First-principles data

BaY2Bi4Te2 (P4mm, no. 99)
functional: rev-vdW-DF2
energy of formation: -0.87 eV/atom

PbSb2Te4 (R-3m, no. 166)
functional: r²SCAN+rVV10
energy of formation: -0.24 eV/atom

Cs3NaTiO4 (Pnma, no. 62)
functional: DFT (r2SCAN)
energy of formation: -2.24 eV/atom

WOTeCl6 (C2, no. 5)
functional: r²SCAN+rVV10
energy of formation: -1.12 eV/atom

KInO (R3m, no. 160)
functional: r²SCAN+rVV10
energy of formation: -1.22 eV/atom

Ti2WMoS10 (Pmn2_1, no. 31)
functional: rev-vdW-DF2
energy of formation: -0.99 eV/atom

KSnSb (R3m, no. 160)
functional: r²SCAN+rVV10
energy of formation: -0.43 eV/atom

CaLaH5 (R3m, no. 160)
functional: DFT (PBEsol)
energy of formation: -0.61 eV/atom

Ti4ON3 (R-3m, no. 166)
functional: DFT (r2SCAN)
energy of formation: -2.13 eV/atom

PtCuIn3Sn (Pmm2, no. 25)
functional: DFT (PBEsol)
energy of formation: -0.26 eV/atom

Y3CI4 (C2/m, no. 12)
functional: r²SCAN+rVV10
energy of formation: -1.32 eV/atom

MgZnO2 (I41/amd)
functional: DFT (r2SCAN)
energy of formation: -2.26 eV/atom